| Crystal | Functional | Remark | Elastic modulus (E) [GPa] | Average atomic coordination | Mean bond length [Å] | Formation energy [eV atom⁻¹] | p [GPa] |
|---|---|---|---|---|---|---|---|
| amorphous C (mass density 2.484 g cm⁻³) | r²SCAN+rVV10 | a learned potential made the glass | 355 | 3.17 | 1.449 | 0.602 | 3.5 |